1. hexagonal Ba$_6$GaSb$_2$ (P-62m, #189): PBEsol D(E) averaged from about 0.4 eV below to about 0.4 eV above E$_F$ 0.982 states/eV per atom